Simulation summary

Q: What does PBEsol on r2SCAN geometries give for vacancy-assisted Rh migration in Ti₂AlN in No. 194 (substitutional on the Al site, paired with V_Al) (remark: not checked against measurements; activation energies built on it missed their lab check)?
A: The migration barrier (within the (001) plane) is 0.85 eV and the top of the highest hop in which the guest moves (above the lowest guest-vacancy pair) is 0.74 eV.

Task: estimate the optB86b-vdW on r2SCAN geometries result for Y migration by the vacancy mechanism in MoC in P-6m2 (on Mo's site, paired with a vacancy of Mo) (remark: not checked against measurements; activation energies built on it missed their lab check).
Answer: migration barrier (within the (001) plane) 3.58 eV, upper bound on the migration barrier (in all three dimensions) 3.71 eV and top of the highest hop in which the guest moves (above the lowest guest-vacancy pair) 1.22 eV

Task: estimate the RPBE on r2SCAN geometries result for In diffusing interstitially in trinickel silicide in No. 221 (remark: not checked against measurements; a lower, disordered structure isn't counted).
Answer: migration barrier (in all three dimensions) 1.81 eV and solution energy at the highest saddle (against bulk In) 6.43 eV

Q: What does RPBE on r2SCAN geometries give for vacancy-assisted Ge migration in rhenium in No. 194 (substitutional on the Re site, paired with V_Re) (remark: not checked against measurements)?
A: The migration barrier (in all three dimensions) is 1.67 eV, the top of the highest hop in which the guest moves (above the lowest guest-vacancy pair) is 0.74 eV and the solute-vacancy binding energy (positive if they attract) is 0.38 eV.

Q: What does r2SCAN meta-GGA give for vacancy-assisted Ti migration in nickel disilicide in No. 225 (substitutional on the Ni site, paired with V_Ni) (remark: not checked against measurements; an upper bound; activation energies built on it missed their lab check)?
A: The migration barrier (in all three dimensions) is 2.20 eV and the top of the highest hop in which the guest moves (above the lowest guest-vacancy pair) is 2.02 eV.

Task: estimate the DD-PBE0 result for diffusion of the pair of substitutional As and a vacancy on Si sites along the Σ5 (001) twist grain boundary in diamond-cubic Si (charge 0) (remark: not checked against measurements; the saddle's electronic state is unsure).
Answer: migration barrier (along [310]) 2.04 eV, migration barrier in the easiest direction minus the bulk's 0.94 eV and migration barrier in the easiest direction minus the bulk's, plus the segregation energy -1.04 eV

Task: estimate the optB86b-vdW on r2SCAN geometries result for Cr diffusing interstitially in Ti₂CN in No. 141 (chemically ordered alloy) (remark: not checked against measurements).
Answer: migration barrier (along [100]) 0.56 eV, migration barrier (in all three dimensions) 0.99 eV and solution energy at the highest saddle (against bulk Cr) 7.45 eV

Task: estimate the r2SCAN meta-GGA result for diffusion of the pair of substitutional S and a vacancy on Si sites along the coincidence interface of C54 TiSi2(001) with bcc Ta(110) (matched at 6:15 surface cells, rotated by 10.7°, Ta strained by 1.6% and 0.2%, with a the shortest axis and c the longest) (remark: this method missed its lab check; an idealized interface).
Answer: migration barrier (along [110]) 2.92 eV, migration barrier (in the plane, perpendicular to [110]) 2.92 eV, migration barrier in the easiest direction minus the bulk's 2.03 eV and migration barrier in the easiest direction minus the bulk's, plus the segregation energy -0.19 eV

Q: What does r2SCAN meta-GGA give for diffusion of the interstitial B along the (101)[010] symmetric tilt grain boundary in θ-CuAl2 (remark: not checked against measurements; a lower structure of the clean boundary exists)?
A: The migration barrier (along [010]) is 1.20 eV, the migration barrier (along [-101]) is 1.20 eV, the migration barrier in the easiest direction minus the bulk's is 0.92 eV and the migration barrier in the easiest direction minus the bulk's, plus the segregation energy is 0.53 eV.

Task: estimate the r2SCAN meta-GGA result for vacancy-assisted Rh migration in copper in No. 225 (substitutional on the Cu site, paired with V_Cu) (remark: not checked against measurements).
Answer: migration barrier (in all three dimensions) 1.25 eV, top of the highest hop in which the guest moves (above the lowest guest-vacancy pair) 1.25 eV and solute-vacancy binding energy (positive if they attract) 0.00 eV

Q: What does DFT (PBEsol) give for diffusion of the interstitial H along the coincidence interface of Si-terminated CoSi2(111) with β-Si3N4(0001) (domain-matched at 4:1 surface unit cells, 0° twist, Si₃N₄ carrying strains of -1.2% and -1.2%) (remark: the same calculation in r2SCAN missed its lab check; an idealized interface; depends on the coverage, as the cell is narrow)?
A: The migration barrier (along [-101]) is 1.36 eV, the migration barrier (along [1-21]) is 1.36 eV, the migration barrier in the easiest direction minus the bulk's is 1.06 eV and the migration barrier in the easiest direction minus the bulk's, plus the segregation energy is -0.35 eV.

Q: What does r2SCAN meta-GGA give for vacancy-assisted Ga migration in titanium diboride in No. 191 (substitutional on the Ti site, paired with V_Ti) (remark: not checked against measurements; an upper bound; activation energies built on it missed their lab check)?
A: The migration barrier (within the (001) plane) is 5.17 eV, the upper bound on the migration barrier (in all three dimensions) is 8.86 eV and the top of the highest hop in which the guest moves (above the lowest guest-vacancy pair) is 0.23 eV.